Calculated properties

We ran r2SCAN+D3(BJ) on Al3PAsSb [Cm] (remark: doubtful: it includes the strain energy of another functional's geometry) and found that its E_f is -0.49 eV/atom.

We ran LAK on spinel Mg2VO4 (ferromagnetic order) (remark: doubtful: it includes the strain energy of another functional's geometry) and found that its E_f is -2.90 eV/atom.

When B19 AuCd is calculated with PBE (remark: doubtful: it includes the strain energy of another functional's geometry), the E_f is -0.17 eV/atom. Experimentally, AuCd (phase not stated) has a formation enthalpy of -9.28 kcal/mol (298.15 K).

When Hf5WN6 [P4/mmm] is calculated with MACE-MPA-0 (machine-learned potential), the E_f is -1.52 eV/atom.

We ran LAK on SrCaCu2S4 [P4/mmm] (remark: doubtful: it includes the strain energy of another functional's geometry) and found that its E_f is -1.25 eV/atom.

We ran PBEsol on PbCdSe2 [Pmn21] and found that its E_f is -0.46 eV/atom.

When Hg3Bi2S2Cl8 [C2/m] is calculated with r2SCAN+rVV10 (remark: doubtful: it includes the strain energy of another functional's geometry), the E_f is -0.93 eV/atom.

When BaEuSi4As4 [P42mc] is calculated with PBE+U, the E_f is -0.50 eV/atom.

We ran PBE on In3AsSb2 [P3m1] and found that its E_f is -0.16 eV/atom.

We ran PBE on HfSiO4 [Cmmm] and found that its E_f is -2.82 eV/atom. As measured, HfSiO4 (hafnon (zircon structure), I41/amd) has a formation enthalpy of -3.5422 eV/atom (298 K, drop solution calorimetry).

When KNbCl6 [F-43m] is calculated with PET-MAD-S 1.6 (machine-learned potential) (remark: doubtful: it includes the strain energy of another functional's geometry), the E_f is -1.73 eV/atom.

We ran PBEsol on Li2Ag [P6/mmm] and found that its E_f is -0.15 eV/atom.